| Formula | System | Theory | Remark | lg(k/s⁻¹) at 200 °C | lg(k/s⁻¹) at 300 °C | lg(k/s⁻¹) at 400 °C |
|---|---|---|---|---|---|---|
| inward diffusion of N at the Si/Ti-terminated C54-TiSi2(131) surface | axes a < b < c, 1.4 N atoms/nm², from its most stable site on the surface to that up to 2.15 Å deep | r2SCAN+rVV10 + harmonic transition-state theory on rescaled rev-vdW-DF2 geometries and vibrations | not checked against measurements | -2.7 | 0.0 | 2.0 |